Crystal  Symmetry  System  Method  Remark  Result
In2Te  C2/m  (0 0 1) slab, 18.5 Å thin film  hybrid DFT (HSE06)  -  calculated energy band gap 0.00 eV
Au7Zn2Ga2  Imm2  (010) surface, 6.2 Å film  DFT (r2SCAN)  -  surface formation energy 0.61 J/m^2
Ti4CrPd3  P4/mmm  (110) surface, 10.3 Å film  GAM  -  electronic DOS in a window of about ±0.2 eV centered on the Fermi energy 1.179 states/eV per atom; near-EF spin polarization -11.67 %; max. atomic spin moment ms 2.293 Bohr magnetons
RhNiAl2  -  film, in (110) orientation,, t ≈ 12 Å, outermost Al atoms replaced with Ga  DFT (PBEsol)  -  calculated energy band gap 0.00 eV
Sc7CoCl12  R-3  Ca substituting for Sc (next to 5 Cl and 1 Co), 1 in 14  vdW-DF2  doubtful: it includes the strain energy of another functional's geometry  substitution energy -0.51 eV
Co5Pd2  C2/m  -  MEAM (force field)  -  K0 228 GPa
L12 Ni3Fe  Pm-3m  (311) surface, 4.2 Å film  DFT (r2SCAN)  -  work function Φ 4.60 eV
GeGa4Se7  Pc  substitutional antimony impurity at the selenium site (site 2 of 7), 1-in-28 replacement  r2SCAN+D3(BJ)  -  total magnetic moment per cell 1 Bohr magnetons; max. atomic spin moment ms 0.270 Bohr magnetons
CdI2  P-3m1  -  rVV10  -  direction-averaged hole mass mh (harmonic mean) 1.653 m_e
Ba2Ag3Se2S2  I4/mmm  -  DFT (r2SCAN)  -  electronic DOS in a window of about ±0.2 eV centered on the Fermi energy 0.220 states/eV per atom
MnPt6Ni5  P2/m  (001) surface, 6.5 Å film  DFT (PBEsol)  -  mean nearest-neighbour (NN) spacing 2.577 Å; height difference between the highest and lowest nuclei in the film 4.288 Å; closest atom–atom distance 2.569 Å
MoPt4  I4/mmm  -  MACE-MPA-0 (machine-learned potential)  -  formation energy per atom -0.21 eV per atom
AgCu3  C2/m  substitutional palladium impurity at the copper site (next to 4 Ag and 8 Cu), dopant: Pd, 8.33%  DFT (r2SCAN)  -  lattice constant a 8.689 Å; b-axis length 2.691 Å; lattice parameter c 4.625 Å; average nearest-neighbor distance at the 12-coordinate dopant site 2.667 Å; lattice volume change on a per-atom basis 1.940 %
Lu2BiO2  I4/mmm  -  DFT (PBEsol)  without LO-TO splitting  highest phonon wavenumber at q = 0 (without LO–TO splitting) 564 cm^-1
Ag10In3SnSb2  Pm  neutral vacant indium site (next to 12 Ag), 32-site supercell, all Δμ = 0 relative to the elemental phases  hybrid DFT (HSE06)  doubtful: it includes the strain energy of another functional's geometry  E_f 0.45 eV
SnGe2Si5  P3m1  substitutional cobalt impurity at the silicon site (site 4 of 10), 1-in-30 replacement  TM  doubtful: it includes the strain energy of another functional's geometry  substitution energy 1.66 eV